First-principles data

HSE06 run on Li3CrMo2O6 (space group C2/m) (remark: not the ground state; doubtful) finished: magnetic moment = 0.08 μB per atom
PBEsol run on Cr3Ge (space group Pm-3n), -1.5% biaxial strain in the (111) plane finished: lowest optical phonon at the zone centre (negative if imaginary) = 164.0 cm⁻¹
PBEsol run on Cd2SbAsS4Br2 (space group Cm) (remark: doubtful) finished: electron effective mass = 0.42 electron masses
r2SCAN run on Li3IrO4 (space group Cmmm) (remark: not the ground state) finished: lattice constant a = 5.915 Å, lattice constant b = 7.938 Å, lattice constant c = 3.063 Å, density = 6.398 g/cm³, mean distance to the nearest neighbour = 1.966 Å
PET-OMat-S (machine-learned potential) run on Hf2Zr2CN3 (space group P4mm) finished: elastic constant C44 = 128.1 GPa, Poisson's ratio (Hill average) = 0.233, longitudinal speed of sound in a polycrystal = 6.562 km/s, transverse speed of sound in a polycrystal = 3.871 km/s, elastic Debye temperature = 555.6 K
PBEsol run on Mo2RuNi (space group Pmm2) finished: energy relative to the P4/mmm structure = 46.88 meV/atom, Poisson's ratio (Hill average) = 0.330, longitudinal speed of sound in a polycrystal = 6.298 km/s, transverse speed of sound in a polycrystal = 3.170 km/s, elastic Debye temperature = 443.5 K
PBEsol run on GaAl3P3N (space group Pmm2) finished: longitudinal speed of sound in a polycrystal = 7.503 km/s, transverse speed of sound in a polycrystal = 4.180 km/s, elastic Debye temperature = 536.2 K
r²SCAN+SOC run on Y6Cd2AlIn3 (space group I4mm) finished: formation energy = -0.53 eV per atom
PET-OMat-S (machine-learned potential) run on CaLa2Au (space group R-3m) finished: volume = 37.0 Å³ per atom
LDA run on NbVS3Te (space group P3m1) finished: formation energy = -0.96 eV per atom
optB88-vdW run on GaP (gallium(III) phosphide) (space group P-6m2) finished: theoretical band gap = 0.00 eV; vs expt.: GaP (phase not stated): band gap 2.26 eV (indirect, approximate)
r2SCAN run on Ga2BiSbS4 (space group P2) finished: formation energy = -0.49 eV per atom
TPSS run on CsCuCdTe2 (space group Cmme) finished: theoretical smallest direct gap = 2.096 eV
PET-OMat-S (machine-learned potential) run on AgCu2Sn (space group Amm2) finished: bulk modulus = 93 GPa
vdW-DF2 run on LiZn2ScSe4 (space group I-42m), on the lattice of LiZn2GaSe4 finished: theoretical band gap = 1.81 eV
r²SCAN+D3(BJ) run on HfZrS3Se (space group Cm) finished: lowest optical phonon at the zone centre (negative if imaginary) = 63.31 cm⁻¹
PBEsol run on rhombohedral NiF3 (space group R-3c) finished: lowest optical phonon at the zone centre (negative if imaginary) = -297.5 cm⁻¹
HSE12s run on Cd5ZnSSe5 (space group R3) finished: theoretical smallest direct gap = 1.861 eV
r2SCAN run on AgSn4 (space group Ccce) finished: volume = 25.8 Å³ per atom
r2SCAN run on Ta2NiAl3 (space group P63/mmc) finished: volume = 14.6 Å³ per atom
PET-OMAD-S (machine-learned potential) run on BaMgCu (space group P-6m2) finished: formation energy = 0.07 eV per atom
r²SCAN+D3(BJ)-ATM run on HfH2SeS (space group C2/m) finished: electron effective mass = 0.54 electron masses
PET-MAD-S 1.6 (machine-learned potential) run on NaBe4As3 (space group R-3m) finished: bulk modulus = 63 GPa
HSE06 run on Rb2FeRuO6 (space group R3m) (remark: doubtful: the cell and its end members may not have kept one structure) finished: energy of mixing from RbRuO3 and RbFeO3 in the R-3m structure = -179.5 meV/atom